IrB [Pnma], (001) surface, 8.1 Å film; SCAN+rVV10; workfunction: 5.15 eV
Al₂Co [P4/mmm, no. 123], Pb_{Al}, 1/16 substitution; HSE; electronic density of states near the Fermi level (within about 0.4 eV): 0.331 states/eV per atom
(001)-oriented SnPdBa surface [P2₁3, no. 198], 10.6 Å thick film; AM05 (remark: doubtful: it includes the strain energy of another functional's geometry); specific surface energy: 0.78 J/m²
(100)-oriented Ir₃FeRu surface [C2/m, no. 12], 9.7 Å thick film; LDA; electronic density of states near the Fermi level (within about 0.2 eV): 1.190 states/eV per atom; near-EF spin polarization: -0.38 %; maximum atom-resolved spin moment: 2.466 μ_B
Sc₂PN [P4/mmm, no. 123]; HSE; electronic density of states near the Fermi level (within about 0.4 eV): 0.039 states/eV per atom
Al₂Sc₃Lu₃N [Fmm2, no. 42]; r²SCAN; average Lu nearest-neighbor distance: 2.291 angstrom
AgK₂Sb [Cmcm, no. 63]; SOGGA; E_f: -0.33 eV atom⁻¹
(110)-oriented AgRuTi₄ surface [P4/mmm, no. 123], 4.2 Å thick film; HSEsol; workfunction: 4.17 eV
half-Heusler FeTiTe, Cl_{Te}, 1/16 substitution; SCAN+rVV10; net spin magnetic moment per cell: 1 μ_B; maximum atom-resolved spin moment: 0.118 μ_B
La₂AcO₄Br [P4/mmm, no. 123]; HSE; calculated E_gap: 3.92 eV
ZrPdAs [P63/mmc], Ag substituting for Pd, 1 in 12; r²SCAN; lattice constant a: 4.198 angstrom; length of lattice vector c: 14.13 angstrom; average distance from the dopant site to its 3 nearest neighbors: 2.527 angstrom; ΔV/V (per-atom volumes): 0.191 %
TiZrAs, (100) surface slab, about 8 Å thick, with vanadium in place of the outermost titanium; GGA-PBEsol; average distance from each atom to its closest neighbor: 2.637 angstrom; thickness d from the bottommost to the topmost atom: 5.836 angstrom; nearest-neighbor distance between a substituted site and the rest of the film: 2.521 angstrom
Al₄Ga₃MgBa₂ [P4̄m2, no. 115]; TASK; electronic density of states near the Fermi level (within about 0.4 eV): 0.207 states/eV per atom
ZrHf₂Ba₃P₆ [C2/m, no. 12]; PET-OMat-S (machine-learned potential); E_f: -1.13 eV atom⁻¹
2H-niobium diselenide, P_{Se}, 1/36 substitution; r²SCAN (remark: doubtful: the cells may differ in a second way, such as a distortion that only some of them made, so their differences needn't come from the stated change); electronic density of states near the Fermi level (within about 0.4 eV): 0.571 states/eV per atom
ZnPd₂Pt₉ [P4/mmm, no. 123]; BEEF-vdW; electronic density of states near the Fermi level (within about 0.4 eV): 1.218 states/eV per atom